Computed values

r²SCAN+rVV10 predicts that Ni2Se (Cmcm) has a mean atomic volume of 15.2 Å3/atom. DFT-HSE06 gives R-niobium(V) oxide (biaxially strained by +0.75% in the (100) plane) a maximum first-shell O–neighbour separation r_max of 2.170 Å.